DFT results

Tl2SeI4 in I4/mmm, (101) surface, 17.6 Å film; TASK; theoretical smallest direct gap 2.052 eV
SrNi4P2 in Cmmm, (110) surface, 14.9 Å film; DFT (r2SCAN); work function 4.49 eV
Fe8S4Te3Se in I4mm, No. 107; rev-vdW-DF2; formation energy -0.35 eV/atom
Ni8PtV2(1 0 0) surface in C2/m, No. 12, 12.4 Å thick layer; WC; theoretical band gap 0.00 eV
SrMg5Y4 in P4/mmm, Lu substituting for Y (next to 8 Mg and 6 Y), 1 in 16; PET-MAD-S 1.6 (machine-learned potential); substitution energy 0.12 eV
CuZr6As2, (10-10) film, roughly 13 angstroms thick, using the ordered phase's crystallographic axes, outermost zirconium atoms replaced by hafnium; DFT (PBEsol); mean distance to the nearest neighbour 2.708 Å; height between the outermost atoms 10.95 Å; distance from a replaced site to the nearest atom of the rest of the film 2.750 Å
PtIr3Zr2Si4 in P-4m2, No. 115, neutral Ir_{Zr} center, 40-site supercell; vdW-DF2; density of states within about 0.4 eV of the Fermi level 0.438 states/eV per atom
Mg9InSn2 in P4/mmm, Tl substituting for In, 1 in 4; hybrid DFT (HSE06); density of states within about 0.4 eV of the Fermi level 0.334 states/eV per atom
Ca2Zn4Ga3Si in P-4m2, In substituting for Zn (site 3 of 3), 1 in 12; DFT (r2SCAN); lattice constant a 4.187 Å; lattice constant c 10.85 Å; mean distance from the doped site to its 5 nearest neighbours 2.716 Å; change in volume per atom 2.599 %
Sc3CoZn2 in P4/mmm; DFT (r2SCAN); density of states within about 0.4 eV of the Fermi level 0.614 states/eV per atom; spin polarisation near the Fermi level 8.17 %; largest spin moment on one atom 1.379 μB
A-type Y2O3, As_{O} center (4-fold site), 11.1% As-doped; DFT (r2SCAN); theoretical widest gap near the Fermi level 2.390 eV; theoretical gap between filled and empty levels 0.000 eV [experiment: undoped Y2O3 (Ia-3): band gap = 5.6 eV (approximate value)]
Nb4Ta8Si4C15P in P3m1, No. 156; OFR2; density of states within about 0.4 eV of the Fermi level 0.383 states/eV per atom
rhombohedral CuLaO3, Hf_{Cu} center, 1-in-8 replacement; PBEsol+DMFT; largest lasting moment of a d shell in the paramagnet 0.389 μB; largest instantaneous moment of a d shell 0.978 μB
Ti8C3N2(1 1 0) surface in C2/m, No. 12, 15.4 Å thick layer; hybrid DFT (HSE06); density of states within about 0.2 eV of the Fermi level 0.426 states/eV per atom
Sn3Pd4LaBa2 in P-4m2, No. 115, neutral V_{Pd} center (site 2 of 3), 30-site supercell; hybrid DFT (HSE06); density of states within about 0.4 eV of the Fermi level 0.497 states/eV per atom
Y4CNO2 in I4/mmm, No. 139, neutral N_{i} center, 32-site supercell; DFT (r2SCAN); largest shift of a host atom 0.607 Å
Pd5CuAg4 in Amm2, No. 38; DFT (r2SCAN); theoretical band gap 0.00 eV
GaLaSrO4(1 0 0) surface in I4mm, No. 107, 3.8 Å thick layer; DFT (r2SCAN); electron affinity 1.38 eV
Al2Ga2P3Sb in P3m1, No. 156, Ge_{Al} center (next to 3 P and 1 Sb), 25% Ge-doped; SOGGA (remark: doubtful); net spin moment of the cell 0.275 μB; largest spin moment on one atom 0.057 μB
Mo5W3 in P4mm, No. 99, Pb_{Mo} center (site 2 of 4), 1-in-20 replacement; r2SCAN+rVV10; substitution energy 2.59 eV
Al2Ga3P4Sb(0 1 0) surface in Cm, No. 8, 3.9 Å thick layer; HISS; theoretical band gap 2.75 eV
CaB2C2 in I4/mcm, No. 140; DFT (PBEsol); theoretical smallest direct gap 0.756 eV
Sc3IrGa2Al3 in P-62m; DFT (r2SCAN); density of states within about 0.2 eV of the Fermi level 0.325 states/eV per atom
AlGa3N4(11-20) surface in R3m, No. 160, 7.9 Å thick layer; optB88-vdW (remark: doubtful: it includes the strain energy of another functional's geometry); surface energy 2.24 J/m2